DFT results

1. Mg2SnSiN4 (I-42m, #121): PBEsol, with HSE06's band energies acoustic-phonon contribution to the hole resistivity, to the nearest 5% 30 %, momentum relaxation time τm for holes 19 fs, hole mobility parallel to the c axis of a uniaxial crystal 0.0 cm² V⁻¹ s⁻¹, hole mobility μh along the most favorable axis, calculated with full matrix elements 35 cm² V⁻¹ s⁻¹, thermopower magnitude at a hole density of 10¹⁸ cm⁻³ from the same model 590 μV/K, HSE06 valence-band density-of-states mass 4.17 m0
2. CaTiF6 (Fm-3m): r2SCAN net magnetic moment μ 0.00 μB/atom
3. MgHg4Te5 (I-4m2, #119), temperature: 300: HSE06 (remark: k-mesh untested) highest principal lattice thermal conductivity at 300 K from the Peierls–Boltzmann equation with the HSE06 hybrid functional 1.14 W m-1 K-1, κL,avg (300 K, isotopically pure, BTE, HSE06) 1.06 W m-1 K-1, a-axis lattice thermal conductivity at 300 K (BTE, HSE06) 1.14 W m-1 K-1, BTE-calculated LTC along the b axis at 300 K using HSE06 1.14 W m-1 K-1, HSE06 κph(300 K) along the crystallographic c axis from the Peierls–Boltzmann equation 0.87 W m-1 K-1
4. Tb2CoGa8 (P4/mmm, #123): r2SCAN average volume per atom 17.7 Å³ per atom